Calculated properties

Cs2 F6 Fe1 [P$\bar{3}$m1], moments aligned ferromagnetically
functional: HSE12s
highest spin magnetic moment among all atomic sites: 3.883 μB